| formula | symmetry | case | theory | remark | vertical emission energy if radiative (electron capture at charge +1) [eV] |
|---|---|---|---|---|---|
| monoclinic HfO2 | #14 | indium atom occupying a hafnium lattice site, net spin 2 μB at charge +1 and 1 μB at charge 0 | HSE06 | the same atoms are lower as another defect; such energies were too low in their lab check | 4.17 |